- AsS$_3$Sr (P1): r²SCAN+rVV10 formation enthalpy -1.01 eV atom⁻¹
- EuIrSn$_2$ (Cmcm): DFT-r2SCAN plasma frequency 2.89 eV, v$_F$,rms 3.85 ×10⁵ m/s, λ × ρ$_0$ 24.3 ×10⁻¹⁶ Ω m², min. plasma freq. 2.01 eV, ω$_p$,max 3.80 eV, ρ$_{0λ}$ along the best axis 14.3 ×10⁻¹⁶ Ω m²
- Co$_3$Hf$_2$Si$_4$ (Cmce): DFT-r2SCAN absorption cross section per unit volume of a small sphere in water from 400 to 700 nm 13 μm²/μm³, absorption cross section per unit volume of a small sphere in water from 700 to 1350 nm 5.2 μm²/μm³
- AgNi$_6$S$_8$ (R$\bar{3}$): DFT-r2SCAN B$_0$ 59 GPa
- SbBr5Cl6 (P-1): r²SCAN+rVV10 volume per atom 29.8 Å^3/atom
- BaCo2Sn2 (C2/c): DFT-r2SCAN formation enthalpy -0.14 eV atom⁻¹
- Na$_3$Np$_2$SbTe$_6$ (C2/m): r²SCAN+rVV10 energy above the convex hull 7 meV atom⁻¹, cohesive energy 3.65 eV atom⁻¹, volumetric mass density 6.13 g/cm3, formation enthalpy with spin-orbit coupling -1.020 eV atom⁻¹
- ClO$_3$TlU (P2$_1$/m): DFT-HSE06 theoretical electronic band gap 3.46 eV